crystal, space group, system, method, result
cubic RbCdF3, Pm-3m, -, LDA+U, total (electronic + ionic) dielectric constant 19.6
Y₂Re₄SiGeC₂, "Amm2, No. 38", +1.6% biaxial strain in the (001) plane, DFT (PBE), maximum first-shell Y–neighbour separation r_max 3.424 Å; lattice strain perpendicular to the (001) planes -1.316 %